DFT results

Calculations on the reactant complex of the gas-phase protolysis MoH2(EtCp)2 + CH3OH → MoH2(CH3O)(EtCp) + EtCpH (singlet; EtCpH: 1-ethylcyclopentadiene) with r2SCAN-D4//ωB97X-D3(BJ) (remark: not checked against measurements) yield a ΔH(298 K) relative to separated reactants of -29.8 kJ/mol.

With HSE06//r2SCAN+rVV10, we obtain for an otherwise bare anatase TiO2(001) slab carrying 1.6 adsorbed HCl per nm² (1.28 nm² cell) (remark: a rebuilt layer, which a real surface needn't reach; the starting surface has a lower form) a vacuum potential energy step change from the unmodified surface, relative to the deep-slab potential of 1.02 eV.

With r2SCAN ΔSCF on r2SCAN+rVV10 geometries, we obtain for an O atom (bonded to H and Si, and to Ir of the surface; donating an H bond to O) of intact adsorbed SiMe3(OH) on Ir(111) with a quarter monolayer of O adsorbed at fcc hollows in a (2×2) pattern (coverage 0.98 per nm²) (remark: its lab check passed, but had no case like this) an O 1s core-level binding energy (CLBE, Fermi-level reference, aligned to one measured peak) of 532.13 eV.

Calculations on substitutional H on the N site in AlN (neutral, H relaxed off the site, like an interstitial beside a vacancy) with PBEsol (partly with r2SCAN force constants) + T-matrix (remark: not checked against measurements) yield a lowest frequency of resonant phonon scattering, identified from phase shifts, sharp or broad of 4.8 THz.

With r2SCAN+rVV10, we obtain for a free-standing (101) film of 6 cation layers cut from tetragonal (P42/nmc) HfO2 (indexed on a 3.6 × 3.6 × 5.2 Å cell, with 2 H2O taken up on each face, doped with 1 Si for Hf per 45 Å² cell, dopants in the second cation layer at the face with the lower vacuum level before doping) (remark: not checked against measurements; sensitive to the arrangement of H) a mean change on doping in the bond vectors of cation layer 1, counted from the face with the higher vacuum level before doping of 0.06 Å, a mean change on doping in the bond vectors of cation layer 2, counted from the face with the higher vacuum level before doping of 0.13 Å, a mean change on doping in the bond vectors of cation layer 3, counted from the face with the higher vacuum level before doping of 0.20 Å, a mean change on doping in the bond vectors of cation layer 4, counted from the face with the higher vacuum level before doping of 0.23 Å, a mean change on doping in the bond vectors of cation layer 5, counted from the face with the higher vacuum level before doping of 0.43 Å and a mean change on doping in the bond vectors of cation layer 6, counted from the face with the higher vacuum level before doping of 0.74 Å.

With optB86b-vdW on r2SCAN geometries, we obtain for Mo diffusing by the vacancy mechanism in cubic W [Pm-3n] (on W's site, paired with a vacancy of W) (remark: the same calculation in r2SCAN missed its lab check on differences between solutes) a diffusion activation energy at the equilibrium vacancy concentration of 6.30 eV and an activation energy for diffusion with a frozen-in vacancy concentration of 2.69 eV.

Calculations on the band of the antisymmetric stretch of H bonded to B and Ge (one mode per cell) at the reacting site after the step B2H6(g) → BH3* + BH3(g) (at two bonded surface atoms (bare Ge and bare Ge)) on otherwise H-passivated (110) surface of Si (1.3 nm² cell) with PBEsol (remark: not checked against measurements; the product may have lower forms; rough, from few k-points) yield a total in-plane IR intensity per cell (both components added) of 180 km/mol.

With harmonic transition-state theory on optB88-vdW//rev-vdW-DF2, we obtain for the reaction SiCl2* → SiCl* + Cl* on Si-terminated Mo3Si(110) precovered with 14.8 F per nm² (1.35 nm² cell) (remark: the same calculation in rev-vdW-DF2 missed its lab check on clean surfaces' barriers; the surface itself rearranges; the layer rearranges into a higher form than its reference, and a lower one may exist; the layer has a lower arrangement that the search missed; the barrier may be too high, as the path starts above the reactants' lowest state; counts from the reactant's rearranged layer; the top may be too high, as its layer is in a higher form than the reactant's; may include a further rebuilding of the surface; only an estimate, as no saddle converged) a log₁₀(k_−1/s⁻¹), reverse step, per site with θ = 1 for each reacting adsorbate, T = 300 °C of 1.6.

Calculations on an ordered monolayer of the carboxylic acid C13H26O2 (R-COOH → RCOO* + ½ H2, R = dodecyl) on Ru(10-10) (clean surface) (3.49 molecules per nm², 2 per cell) with rev-vdW-DF2 yield a total number of gauche linkages in the tails of 0 per cell, an average number of bonds formed with the substrate of 2 per molecule and a bond length ⟨r(O_mol–Ru_surf)⟩ of 2.07 Å.

With RPBE, we obtain for a Si dangling bond (backed by two Si and one O) near the interface of HfO2 on Si(001) (0.6 Å into the Si from interface 2, the lower (001) face of Si against HfO2, total charge 0, reaction: Si• + HCl → Si-Cl + H) (remark: one path at one site in one model; not checked against measurements) a ΔE of reaction, isolated reactants to isolated products of 1.11 eV.

Calculations on BF2/Rh(100) with RPBE//rev-vdW-DF2 (remark: the same calculation in rev-vdW-DF2 missed its lab check) yield a ΔE_form with HF, BH3 and H2 gases as the energy reference of -2.98 eV.

With ωB97M-V/SMD//B3LYP-D4 with 12 explicit outer waters, we obtain for the aqueous protolysis reaction [Cr(NH2OH)(H2O)5]³⁺ ⇄ [Cr(NH2OH)(OH)(H2O)4]²⁺ + H⁺ (ligand, in any protonation state: hydroxylamine) (remark: this method missed its lab check; the method's mean absolute error on like measurements is 1.6 log units) a −log Ka at 25 °C of 2.2 and a ΔG°_rxn(25 °C) of 12.8 kJ/mol.

Calculations on the band of the O-H stretch of hydrogen-bonded OH bonded to Ga and In (one mode per cell) at the reacting site after the step O-ZrCl3* + H2O → O-ZrCl2(OH)* + HCl (earlier: ZrCl4 binds at O-H and loses Cl as HCl) on amorphous InGaZnO4 with 6.9 OH per nm² (1.2 nm² cell) with PBEsol (remark: not checked against measurements; one small patch, and a learned potential made the glass; other bonds also changed, which the equation doesn't show; the product may have lower forms; rough, from few k-points) yield a total in-plane IR intensity per cell (both components added) of 2400 km/mol.

With HSE06 ΔSCF on r2SCAN geometries, we obtain for an O atom (neighbours Ga at 1.83 Å (which has 4 O), Zn at 2.06 Å (4 O), In at 2.07 Å (5 O); 3.84 Å from the defect) at an O vacancy holding one H (charge -1; as H on metal; the missing O was bonded to 3 In; nearest metals In at 1.9 Å, In at 2.2 Å, In at 2.2 Å, Zn at 3.5 Å and Zn at 3.5 Å) in amorphous phase of In-Ga-Zn-O with 3:1:2 cation stoichiometry (remark: not checked against measurements; a learned potential made the glass; it may ionize in a larger cell; metals trap two of the electrons, and in HSE06 such forms are almost never as stable as charge +1; includes a lasting rearrangement of the glass; without the cell's charged background, about 0.2 eV higher per unit of positive charge) a core-electron binding energy shift ΔCEBE of O 1s from the O mean in the defect-free film of 0.00 eV.

Calculations on the complex formed by substitutional Ca on the Al site and substitutional Hf on the Al site in alpha-Al2O3 [R-3c] (charge -1, spin 1/2, about C3 symmetry, nucleus: Ca with 6 O at 2.09 to 2.29 Å, part of the defect, 2.83 Å from the atom with the most spin) with PBEsol on HSE06 geometries (remark: the isotropic part lacks core polarization) yield an isotropic ⁴³Ca hyperfine coupling a of -7.50 MHz and an anisotropic ⁴³Ca hyperfine constant b (A∥ = a + 2b) of -0.70 MHz.

Calculations on the second transition state in the aqueous cleavage of the Si-O bond of SiF3-OSn(OH)3 (a cluster model of a silicate of Sn) by HF with H3O⁺ (3 further explicit waters, etchant at 1 mol/L, its parts already together, associative path; at this point: H transfer) with B3LYP-D4/C-PCM yield a Si–O distance to the leaving group of 1.678 Å and an imaginary frequency (absolute value) of 529 cm⁻¹.